Calculated properties

r²SCAN run on LiCrN₂ (I4̄2d) finished: saturation magnetic polarisation Js = 0.27 T, absolute spin polarisation at the Fermi level = 100 %, ferromagnetic stabilization energy relative to the lowest competing magnetic order = 74 meV per magnetic atom